r2SCAN meta-GGA run on MgZn7Se8 (F-43m, cubic), Gd_Zn center, atomically ordered alloy, substitution at the 4b Wyckoff site, 4 neighbouring Se atoms, average site–Se distance 2.47 Å finished: Bader charge of the Gd atom (defect charge +1) = 1.85 e
r2SCAN meta-GGA run on HfSiO4 (I41/amd), Gd on Si's site finished: Bader charge of the Gd atom (defect charge +3) = 2.10 e, Bader charge of the Gd atom (defect charge +2) = 2.12 e, Bader charge of the Gd atom (defect charge +1) = 2.12 e, Bader charge of the Gd atom (defect charge -1) = 2.11 e